Calculated properties

With r²SCAN on HSE06 geometries, we obtain for substitutional germanium on the silicon site paired with substitutional tin on the silicon site in quartz (silicon(IV) oxide) [P3₂21, #154] (charge state -1, total spin 1/2, approximate point group C1) (remark: a lower, rearranged state exists) a total spin population on the Ge atoms of 0.01 electrons, a total spin population on the O atoms of 0.57 electrons, a total spin population on the Si atoms of 0.01 electrons and a total spin population on the Sn atoms of 0.40 electrons.
With HISS, we obtain for an O vacancy near the Al₂O₃/4H-SiC(0001) interface (a-Al₂O₃, 0.8 Å from interface 1 with the Si-terminated (0001) face of 4H-SiC) (remark: one site in one model; one charge is only metastable; the glass itself may hold the carrier; includes a wider rearrangement of the stack; the same calculation in HSE06 missed its lab check) an Et − Ev (0/-2), 4H-SiC of 3.97 eV.
With DFT-HSE06, we obtain for substitutional tellurium on the phosphorus site paired with a gallium vacancy in GaP (gallium monophosphide) (most stable geometry for each charge state) (remark: not checked against measurements) a lowest of the three principal elastic dipole components, charge -1, Fermi level pinned to the VBM (positive = lattice dilation) of -2.9 eV, a middle of the three eigenvalues of the elastic dipole P, charge state q = -1, Fermi level pinned at the VBM, P > 0 for expansion of 1.0 eV and a largest principal value of the elastic dipole tensor in charge state -1 with the Fermi level at the VBM (positive for lattice expansion) of 3.6 eV.
With DFT-r2SCAN, we obtain for an H atom (neighbours In at 1.75 Å (which has 5 O); nearest O at 2.57 and 2.79 Å) at an O vacancy holding two H (charge +2; as one H on metal and a hydroxyl; the missing O was bonded to 2 In and 1 Zn; nearest metals In at 1.8 Å, Zn at 2.5 Å, Zn at 2.7 Å, In at 2.8 Å and Zn at 3.2 Å) in amorphous In-Ga-Zn oxide (In:Ga:Zn = 2:1:2) (remark: such values missed their lab check, which had only other elements; a learned potential made the glass; the structure isn't a minimum in HSE06; includes a lasting rearrangement of the glass) an electric quadrupole coupling constant C_Q of the ²H nucleus of 0.055 MHz and a quadrupolar asymmetry parameter ηQ of 0.14.
Calculations on the recoil ejection of S from the surface of initially bare Mo(100), then modified (added S: 7.6 per nm²) (kick along the outward normal to the S atom, which has 5 S-Mo bonds to the surface and is outermost, 0.79 nm² cell at 0 K) with r²SCAN molecular dynamics (remark: this method missed its lab check on differences between elements' cohesive energies) yield a threshold recoil energy of 5.71 eV and an Eth(recoil)/E_removal(frozen atoms) of 1.03.
With DFT-r2SCAN, we obtain for Nbᵢ diffusion in Ti₂AlC [P6₃/mmc, #194] a magnetic moment of Nb at the transition state of 0.16 Bohr magnetons, a relaxation volume at the saddle point of 13.6 Å³, a minimum Nb-Ti distance at the transition state of 2.69 Å and a minimum Nb-Al distance at the transition state of 2.72 Å.
Calculations on an O vacancy with added N near the interface of amorphous HfO2 on amorphous Al2O3 (0.1 Å into the amorphous Al2O3 from interface 1) with HISS (remark: one site in one model; includes a wider rearrangement of the stack; not checked against measurements) yield an energy gain on capture of a free N atom (positive if bound) without change of the charge state -1 of 9.22 eV and a detachment energy of nitrogen as a free atom when the Fermi level lies at the conduction band edge of amorphous HfO₂ of 9.14 eV.
Calculations on substitutional hafnium on the molybdenum site in rhombohedral moly disulfide (using elemental reference phases for the atomic chemical potentials) with DFT-HSE06 (remark: a hybrid suits this metal reservoir poorly; not checked against measurements) yield a defect formation energy of the -2 charge state for EF at the valence band edge of 0.11 eV.
Calculations on the V_Ga-H complex near the interface of Al₂O₃ on GaN(0001) (depth 3.4 Å in the GaN, Ga-polar (0001) face against Al₂O₃, interface 1) with DFT-HSE06 (remark: one site in one model; the defect moves or rebonds away from this site; includes a wider rearrangement of the stack; not checked against measurements) yield an energy gain on capture of a free H atom (positive if bound) without change of the charge state +4 of 4.52 eV, an energy gain on capture of a free H atom (positive if bound) without change of the charge state +3 of 4.21 eV, an energy gain on capture of a free H atom (positive if bound) without change of the charge state +2 of 3.90 eV, an energy gain on capture of a free H atom (positive if bound) without change of the charge state +1 of 4.60 eV, a binding energy of H in the p-type limit (EF at the GaN VBM, free-atom reference, positive if bound) of 4.52 eV and a H binding energy Eb (free-atom reference, positive if bound, EF at GaN midgap) of 3.97 eV.
Calculations on an O atom (of a hydroxyl; neighbours Zn at 2.03 Å (which has 3 O), In at 2.23 Å (6 O); H at 0.985 Å; 0.98 Å from the defect) at interstitial H (charge +1; as a hydroxyl; nearest metals Zn at 2.4 Å, In at 2.6 Å, Zn at 2.8 Å, Ga at 3.2 Å and Ga at 3.4 Å) in a-In–Ga–Zn–O with cation ratio In:Ga:Zn = 3:2:1 with HSE06 on r²SCAN geometries (remark: such values missed their lab check; a learned potential made the glass; the sign means little, as η is near 1) yield a ¹⁷O quadrupolar coupling constant C_Q of 5.35 MHz and a quadrupolar asymmetry parameter ηQ of 0.78.
Calculations on the gas-phase dissociative electron attachment e⁻ + B(iPr)3 → B(iPr)2 + iPr⁻ with B2GP-PLYP-D3(BJ)//ωB97X-D3(BJ) (remark: not checked against measurements) yield a thermodynamic threshold (T = 0 K) of 4.36 eV.
Calculations on interstitial oxygen in Ga₃AlP₄ [P4̄3m, #215] (ordered compound, μi set to the pure elements) with DFT-HSE06 (remark: a lower state may be missing; not checked against measurements) yield a defect formation energy at mid-gap of -1.66 eV, an equilibrium charge state for a mid-gap Fermi level of 0.00 e, a defect formation energy of the 0 charge state for EF at the valence band edge of -1.66 eV and a defect formation energy of the -2 charge state for EF at the valence band edge of 2.59 eV.
With RPBE ΔSCF on r²SCAN+rVV10 geometries, we obtain for a C atom (in CO; bonded to O, and to 3 Rh of the surface) of the adsorbed product of the step Ni(CO)4 → Ni(CO)3* + CO* on clean Rh(111) (adsorbate coverage of 1.01 per nm²) (remark: its lab check passed, but had no case like this; the product may have lower forms) a C 1s core-level binding energy relative to EF (calibrated against one experimental peak) of 285.22 eV.
With optB88-vdW//rev-vdW-DF2, we obtain for I transfer from adsorbed CH₃CH₂I to the surface, leaving adsorbed C₂H₅, on Ru(0001) already bearing 1.9 MeCp ligands per square nanometer (surface cell area 1.59 nm²) (remark: the same calculation in rev-vdW-DF2 missed its lab check on clean surfaces' barriers; further bonds break past the saddle) a barrier height from the adsorbed reactant to the transition state of 0.10 eV and a reverse reaction barrier with respect to separately adsorbed products of 1.63 eV.
With DFT-PBEsol, we obtain for KTaO₃ (potassium metatantalate) [Pm3̄m, #221] (cubic perovskite-type, shear loading on the (110)[11̄0] system, other σij = 0) (remark: the same calculation in r2SCAN missed its lab check; in r2SCAN an instability sets in before the peak) an ideal shear strength (first maximum of the true stress) of 31.2 GPa.
With DFT-HSE06, we obtain for interstitial lithium in Y₃Al₅O₁₂ garnet (remark: a lower state may be missing; this method missed its lab check on levels) an emission FWHM at 300 K for hole capture in charge state 0 of 0.64 eV.